First-principles data

Calculations on the reaction O-H* + Ru(tmm)(CO)3 → O-Ru(CO)3(tmm·H)* (Ru(tmm)(CO)3 = tricarbonyl(trimethylenemethane)ruthenium) at a full inhibitor layer of pivalic acid (bound by tBuCOOH + OH* → C5H9O2* + H2O; 2.8 per nm²), less one molecule per cell, on non-crystalline SiO₂ with 4.1 surface OH groups per square nanometer (1.45 nm² supercell, gas pressure 10 Pa) with transition-state theory on HSE06-D3(BJ)//r2SCAN+rVV10 (remark: not checked against measurements; an unconfirmed saddle; one patch of a glass that a learned potential made; the slab has a lower form; with estimated vibrations) yield a Arrhenius activation energy of the reaction from the adsorbed state (250 °C) of 1.61 eV, a log10 of the rate constant of the reaction from the adsorbed state in s⁻¹ (250 °C) of -2.7, a log10 of the reverse rate constant in s⁻¹ (250 °C) of 1.2 and a log10 of the forward rate per site in s⁻¹, ignoring the reverse reaction (250 °C) of -9.9.
With transition-state theory on optB88-vdW//r2SCAN+rVV10, we obtain for the reaction Hf(NMe2)4 → C8H23HfN4* + H* (by C-H scission; Hf(NMe2)4 = tetrakis(dimethylamido)hafnium) at a full inhibitor layer of acetic acid (bound by AcOH → C2H3O2* + ½ H2; 7.6 per nm²) on bare Ru(0001) slab (1.57 nm² supercell, gas pressure 10 Pa) (remark: not checked against measurements; a higher saddle may lie on the way; the inhibitors move aside, over an unknown barrier; with estimated vibrations) a Arrhenius activation energy of the reaction from the adsorbed state (250 °C) of 2.78 eV, a log10 of the rate constant of the reaction from the adsorbed state in s⁻¹ (250 °C) of -18.1 and a log10 of the reaction probability per collision (250 °C) of -30.8.
With transition-state theory on optB88-vdW//r2SCAN+rVV10, we obtain for the reaction Hf(NMe2)4 → C8H23HfN4* + H* (by C-H scission; Hf(NMe2)4 = tetrakis(dimethylamido)hafnium) at a full inhibitor layer of butylamine (bound by BuNH2 → C4H10N* + ½ H2; 6.1 per nm²) on bare W(110) slab (1.48 nm² supercell, gas pressure 10 Pa) (remark: not checked against measurements; from a constrained structure, not a true saddle; the inhibitors move aside, over an unknown barrier; with estimated vibrations) a Arrhenius activation energy of the reaction from the adsorbed state (250 °C) of 7.04 eV, a log10 of the rate constant of the reaction from the adsorbed state in s⁻¹ (250 °C) of -59.3 and a log10 of the reaction probability per collision (250 °C) of -72.0.
With transition-state theory on rev-vdW-DF2//r2SCAN+rVV10, we obtain for the reaction butanal → C4H8O* (in which the surface's Si-N bond parts) on a-Si₃N₄ surface bearing 4.3 NH₂ groups and 4.3 NH groups per nm² (1.16 nm² supercell, gas pressure 10 Pa) (remark: this method missed its lab check on sticking probabilities; its edge-sharing tetrahedra may be unusually reactive; one patch of a glass that a learned potential made; the slab has a lower form) a Arrhenius activation energy of the reaction from the adsorbed state (250 °C) of 0.75 eV, a log10 of the rate constant of the reaction from the adsorbed state in s⁻¹ (250 °C) of 3.9, a log10 of the reverse rate constant in s⁻¹ (250 °C) of -1.9 and a log10 of the forward rate per site in s⁻¹, ignoring the reverse reaction (250 °C) of -3.7.